First-principles data

DFT-PBE predicts that rhombohedral Mn3FeGe4 in R3 (P = 2 GPa) has a lattice parameter a of 6.683 Å, a c lattice constant of 8.150 Å, a ρ_calc of 8.077 g/cm3, a mean nearest-neighbour (NN) spacing of 2.400 Å, a minimum distance from Mn to its nearest neighbors of 2.411 Å and a longest center-to-vertex distance in the Mn coordination polyhedron of 2.911 Å.